Computed values

Q: What does rev-vdW-DF2 give for Mo substituting for P (site 2 of 2) in CaP2N4 (space group Cc) (1 in 8)?
A: The total spin magnetic moment of the cell is 1 μ_B.

Q: What does DFT (PBEsol) give for Ag_Hg (next to 4 S) in HgZn3S3Se (space group P3m1) (doped with 25% silver) (remark: doubtful)?
A: The total spin magnetic moment of the cell is 0.249 μ_B and the maximum atom-resolved spin moment is 0.089 μ_B.

Q: What does DFT-LDA give for V substituting for Ge in AgTlGeF6 (space group F-43m) (1 in 4)?
A: The total spin magnetic moment of the cell is 0.998 μ_B and the maximum atom-resolved spin moment is 0.930 μ_B.

Task: estimate the DFT (r2SCAN) result for Ni_Cu⁰ (site 3 of 3) in CoNi3Cu4 (space group Cmm2) (32-atom supercell) (remark: doubtful).
Answer: total spin magnetic moment of the cell 14.45 μ_B